The (1 0 0) surface of AuSb2Sn (Cmmm, no. 65) (11.8 Å thick film) was studied in DFT (PBEsol), where its electron work function equals 4.12 eV.
Within HISS+SOC, the (010) surface of Zn3SeTe2 (Cc) (18.8 Å film) is found to have a valence band maximum below the vacuum level of 5.84 eV.